With rev-vdW-DF2, we obtain for MoBr4 on Mo3Si(110) with Si termination and an Cl precoverage of 7.4 per nm² (surface cell area 1.35 nm²) (remark: the layer rearranges into a higher form than its reference, and a lower one may exist) a d(Br_ads–Mo_surf), shortest of 2.60 Å and a longest Mo-Br bond length in the adsorbate of 2.67 Å.